Calculated properties

Within r²SCAN, tetragonal CoSr3ON2 (space group P4/mmm, tetragonal) is found to have a magnetization M of 0.00 Bohr magnetons per atom.